Calculated properties

GaW2C [R3m], on the lattice of Nb2GaC
functional: hybrid DFT (HSE06)
density of states within about 0.2 eV of the Fermi level: 0.488 states/eV per atom
mean Fermi velocity: 6.002 10⁵ m/s

WTl3O3F3 [R3], at 4 GPa
functional: DFT (r2SCAN)
hole mass (harmonic mean over directions): 1.921 m_e